| Compound | Space group | System | Method | Remark | Largest local magnetic moment (spin contribution) [μ_B] |
|---|---|---|---|---|---|
| monoclinic cobalt metagermanate(001) surface | - | film 4.9 angstroms in thickness | GAM | - | 2.608 |
| monoclinic manganese gallium oxide(110) surface | C2/m, monoclinic | film 8.6 angstroms in thickness | DFT (PBEsol) | not the ground state | 4.107 |
| orthorhombic copper(II) aluminate | Fddd, orthorhombic | - | HSEsol | doubtful: it relaxed to a cell whose proportions differ from the given one's by over 8% | 0.793 |
| monoclinic O4 Ti1 V1(001) surface | C2/m, monoclinic | film 12.3 angstroms in thickness | DFT (r2SCAN) | - | 0.769 |
| monoclinic Al2 Cl8 Ti1 | C2/c, monoclinic | - | DFT (r2SCAN) | - | 1.641 |
| Cs2FeF4 | I4/mmm | - | PBE0 | - | 3.739 |
| tetragonal Bi2 I1 Nd1 O4 | P4/mmm, tetragonal | - | HSE12s | - | 2.849 |
| tetragonal Fe1 O6 Sb2(100) surface | P42/mnm, tetragonal | film 7.0 angstroms in thickness | DFT (PBEsol) | doubtful: the result may have an error that comes from the set-up or the analysis | 3.510 |
| La2ZnRhO6 | P21/c | - | DFT (r2SCAN) | - | 0.565 |
| monoclinic Cu3 F8 Zn1 | Cm, monoclinic | - | HISS | doubtful: the cell isn't fully relaxed | 0.879 |
| tetragonal americium(III) oxychloride | P4/nmm, tetragonal | - | HISS | - | 5.397 |
| tetragonal Au1 Ni1 | P4/nmm, tetragonal | - | PBEsol+SOC | doubtful: the k-mesh, or the interpolation on it, may be too coarse | 0.441 |
| monoclinic dicesium plutonyl tetrachloride | C2/m, monoclinic | - | DFT (PBEsol) | - | 1.632 |
| monoclinic Ac2 Co1 O6 Sn1 | C2/m, monoclinic | - | LDA+U | not the ground state | 2.737 |
| tetragonal Cu2 Fe1 In1 Se4 | I-42m, tetragonal | - | sX-LDA | - | 4.362 |
| monoclinic Ba3 S1 Se2 | C2/c, monoclinic | As atom occupying a S lattice site, site fraction 1/6 | hybrid DFT (HSE06) | doubtful: two programs disagree under PBEsol | 0.674 |
| V2AlF9 | P-3m1 | - | BEEF-vdW | - | 1.869 |
| tetragonal Cr1 Na3 O4(100) surface | I-42m, tetragonal | film 7.5 angstroms in thickness | hybrid DFT (HSE06) | - | 1.654 |
| Ba6Ni5O15 | R32 | - | DFT (PBEsol) | - | 1.449 |
| tetragonal Ag2 Ba2 Ni1 O2 Se2 | I4/mmm, tetragonal | As atom occupying a Se lattice site, site fraction 1/8 | HISS | - | 1.746 |
| monoclinic Na2 Ni1 O4 Sn1 | P2/m, monoclinic | - | AK13 | - | 1.643 |
| rhombohedral Cr1 F6 Mg1 | R-3, rhombohedral | - | r2SCAN+rVV10 | - | 1.728 |
| triclinic Co1 S26 | P1, triclinic | - | TASK | - | 2.249 |
| trigonal Ba1 Fe1 O6 Te1 | P312, trigonal | - | DFT (PBEsol) | - | 1.631 |